Simulation summary

| Formula | Symmetry | Theory | Superconducting temperature by isotropic Eliashberg theory [K] | observed |
|---|---|---|---|---|
| hexagonal Ti₃O | P6₃22, #182 | isotropic Eliashberg theory in PBEsol | 3.1 | - |
| Pt5SnP | P4/mmm | isotropic Eliashberg theory in PBEsol | 0.3 | - |
| cubic Zr₃In | Pm-3m, #221 | isotropic Eliashberg theory in PBEsol | 0.2 | - |
| Ra3Au2 | P4/mbm | isotropic Eliashberg theory in PBEsol | 0.0 | - |
| hexagonal LaSi₂ | P6/mmm, #191 | isotropic Eliashberg theory in PBEsol | 10.2 | LaSi2 (tetragonal, I41/amd): superconducting temperature = 2.3 K |
| NaCaPdH6 | F-43m | isotropic Eliashberg theory in PBEsol | 3.7 | - |
| rhombohedral Li₅H | R-3m, #166 | isotropic Eliashberg theory in PBEsol | 2.8 | - |
| cubic Ti₃Si | Pm-3n, #223 | isotropic Eliashberg theory in PBEsol | 18.6 | - |